Computed values

PBEsol at r2SCAN's lattice predicts that As-site C in c-BAs (-1 charge state, T_d symmetry) has a mean bond length d_C–B from the defect C to its 4 nearest B atoms (64-atom host supercell, 1×1×1 k-mesh) of 1.720 Å.